Computed values

GFN1-xTB (tight binding) gives rhombohedral Pt6Se in R-3m a GH of 20.66 GPa, a polycrystalline Young's modulus (Hill) of 59.64 GPa, an elastic stiffness constant C11 of 211.6 GPa, an elastic stiffness constant C12 of 172.1 GPa, an elastic stiffness constant C13 of 141.7 GPa and an elastic stiffness constant C33 of 242.4 GPa. PET-OMAD-S (machine-learned potential) predicts that cubic LuPt7 in Fm-3m has a GH of 62.76 GPa, a polycrystalline Young's modulus (Hill) of 171.6 GPa, an elastic stiffness constant C11 of 273.2 GPa, an elastic stiffness constant C12 of 185.5 GPa, an elastic stiffness constant C44 of 79.81 GPa and a polycrystalline Poisson's ratio ν (Hill average) of 0.367. PET-OMat-S (machine-learned potential) gives trigonal Pt2Ti3Si4 in P3m1 a GH of 30.50 GPa, a polycrystalline Young's modulus (Hill) of 84.40 GPa, an elastic stiffness constant C11 of 126.6 GPa, an elastic stiffness constant C12 of 102.2 GPa, an elastic stiffness constant C13 of 118.0 GPa and an elastic stiffness constant C33 of 218.3 GPa. PET-OMAD-S (machine-learned potential) predicts that rhombohedral Al in R-3m has a GH of 32.19 GPa, a polycrystalline Young's modulus (Hill) of 84.95 GPa, an elastic stiffness constant C11 of 131.7 GPa, an elastic stiffness constant C12 of 55.52 GPa, an elastic stiffness constant C13 of 49.92 GPa and an elastic stiffness constant C33 of 132.3 GPa. Experiment gives Al (Fm-3m) a shear modulus of 26.1 GPa (293 K) and a Young's modulus of 69 GPa (wire). rigid-ion Morse (force field) predicts that monoclinic BaSr5O6 in C2/m has a GH of 38.73 GPa, a polycrystalline Young's modulus (Hill) of 98.47 GPa, a polycrystalline Poisson's ratio ν (Hill average) of 0.271, a longitudinal wave velocity of the polycrystalline aggregate of 4.839 km/s, a shear sound speed (polycrystalline) of 2.711 km/s and a Debye temperature ΘD from the average sound velocity of 345.1 K. PET-OMat-S (machine-learned potential) gives Hf2VMoN2 in Amm2 a GH of 87.17 GPa, a polycrystalline Young's modulus (Hill) of 230.3 GPa, a polycrystalline Poisson's ratio ν (Hill average) of 0.321, a longitudinal wave velocity of the polycrystalline aggregate of 5.493 km/s, a shear sound speed (polycrystalline) of 2.820 km/s and a Debye temperature ΘD from the average sound velocity of 395.6 K. PET-OMat-S+D3(BJ) (machine-learned potential) gives trigonal ordered In0.375Ga0.625Se0.625S0.375 in P3m1 a GH of 17.74 GPa, a polycrystalline Young's modulus (Hill) of 44.74 GPa, an elastic stiffness constant C11 of 83.00 GPa, an elastic stiffness constant C12 of 25.48 GPa, an elastic stiffness constant C13 of 12.00 GPa and an elastic stiffness constant C33 of 39.08 GPa. SevenNet-0 (machine-learned potential) predicts that rhombohedral Y2Hf2Ir3 in R-3m (remark: doubtful: it relaxed to a cell whose proportions differ from the given one's by over 8%) has a GH of 24.38 GPa, a polycrystalline Young's modulus (Hill) of 66.35 GPa, an elastic stiffness constant C11 of 118.9 GPa, an elastic stiffness constant C12 of 78.98 GPa, an elastic stiffness constant C13 of 60.98 GPa and an elastic stiffness constant C33 of 90.82 GPa. DFT (PBEsol) predicts that trigonal RbTlHg2Sb2 in P-3m1 (at the lattice parameters of CsTlHg2Sb2) has a GH of 10.91 GPa, a polycrystalline Young's modulus (Hill) of 28.24 GPa, an elastic stiffness constant C11 of 60.78 GPa, an elastic stiffness constant C12 of 35.31 GPa, an elastic stiffness constant C13 of 12.35 GPa and an elastic stiffness constant C33 of 17.76 GPa. PET-OMat-S (machine-learned potential) predicts that D022 VAl3 in I4/mmm has a GH of 88.98 GPa, a polycrystalline Young's modulus (Hill) of 214.3 GPa, an elastic stiffness constant C11 of 210.0 GPa, an elastic stiffness constant C12 of 108.0 GPa, an elastic stiffness constant C13 of 51.90 GPa and an elastic stiffness constant C33 of 244.2 GPa. MACE-MPA-0 (machine-learned potential) gives Sc3Sb2Te in P-3m1 (on the lattice of Y3Sb2Te) a GH of 21.26 GPa, a polycrystalline Young's modulus (Hill) of 51.55 GPa, an elastic stiffness constant C11 of 61.04 GPa, an elastic stiffness constant C12 of 15.66 GPa, an elastic stiffness constant C13 of 13.94 GPa and an elastic stiffness constant C33 of 59.50 GPa. DFT (PBEsol) predicts that rhombohedral YAgO2 in R-3m has a GH of 30.92 GPa, a polycrystalline Young's modulus (Hill) of 85.26 GPa, an elastic stiffness constant C11 of 177.7 GPa, an elastic stiffness constant C12 of 63.28 GPa and an elastic stiffness constant C13 of 83.12 GPa. DFT (PBEsol) predicts that Ca4NiSe6 in R-3c has a GH of 13.18 GPa, a polycrystalline Young's modulus (Hill) of 35.70 GPa, an elastic stiffness constant C11 of 61.92 GPa, an elastic stiffness constant C12 of 38.02 GPa, an elastic stiffness constant C13 of 23.10 GPa and an elastic stiffness constant C33 of 76.08 GPa. PET-OMat-S (machine-learned potential) predicts that orthorhombic Hf2MoTiO8 in C222 has a GH of 46.08 GPa, a polycrystalline Young's modulus (Hill) of 127.2 GPa, a polycrystalline Poisson's ratio ν (Hill average) of 0.380, a longitudinal wave velocity of the polycrystalline aggregate of 6.050 km/s, a shear sound speed (polycrystalline) of 2.660 km/s and a Debye temperature ΘD from the average sound velocity of 376.8 K. SevenNet-0 (machine-learned potential) gives rhombohedral Zn2HfSiO6 in R3 a GH of 93.89 GPa, a polycrystalline Young's modulus (Hill) of 247.1 GPa, an elastic stiffness constant C11 of 394.1 GPa, an elastic stiffness constant C12 of 188.0 GPa, an elastic stiffness constant C13 of 149.5 GPa and an elastic stiffness constant C33 of 289.6 GPa. PET-OMAD-S (machine-learned potential) predicts that trigonal Ti2Nb2CN in P3m1 has a GH of 43.21 GPa, a polycrystalline Young's modulus (Hill) of 119.4 GPa, an elastic stiffness constant C11 of 326.2 GPa, an elastic stiffness constant C12 of 88.22 GPa, an elastic stiffness constant C13 of 97.95 GPa and an elastic stiffness constant C33 of 297.5 GPa.